Computed values

| Crystal | Symmetry | Case | Method | Remark | Result | measured |
|---|---|---|---|---|---|---|
| tetragonal ScCdInC2 | P-4m2 | - | optB88-vdW | - | energy of formation 0.72 eV per atom | - |
| rhombohedral In3Ga4Sb7 | R3m | - | PBEsol | - | density 5.611 g/cm³; mean distance to the nearest neighbour 2.694 Å; lattice constant a 4.454 Å; lattice constant c 76.25 Å; mean distance from the Sb site to its 4 nearest neighbours 2.728 Å | - |
| HfTi3O8 | C222 | -3% biaxial strain in the (100) plane | GFN1-xTB (tight binding) | - | volume 10.4 Å³ per atom | - |
| cubic SrCaZrFeO6 | F-43m | - | MS2 | - | net moment 0.20 μB per atom | - |
| Hf2Ti2VN5 | I4/mmm | -1% biaxial strain in the (001) plane | PBEsol | - | computed band gap 0.00 eV | - |
| Mo3S4Te2 | - | 2D form, +1.6% uniaxial strain along a shortest lattice vector | PBE0@PBE | doubtful | ionization potential 5.40 eV | - |
| rhombohedral CoNiO2 | R-3m | -3.6% biaxial strain in the (0001) plane, other dimensions held | PBEsol | - | net moment 0.25 μB per atom | - |
| La2YLuO6 | Pm | - | r2SCAN | - | computed band gap 4.54 eV | - |
| tetragonal Pb2NCl | P-4m2 | - | PBEsol | - | density 7.529 g/cm³; mean distance to the nearest neighbour 2.500 Å; lattice constant a 3.637 Å; lattice constant c 7.734 Å; mean distance from the Pb site to its 2 nearest neighbours 2.324 Å | - |
| C11b Cr2Al | I4/mmm | - | r2SCAN | - | energy of formation 0.03 eV per atom | formation enthalpy = -32.7 kJ/mol (C11) |
| hexagonal YCl3 | P63/m | at 3 GPa | vdW-DF-C09 | - | computed smallest direct gap 4.048 eV | - |
| orthorhombic AlB3N4 | Amm2 | at 0.5 GPa | rVV10 | - | longest distance from N to its first shell of neighbours 1.669 Å; change in volume -1.358 % | - |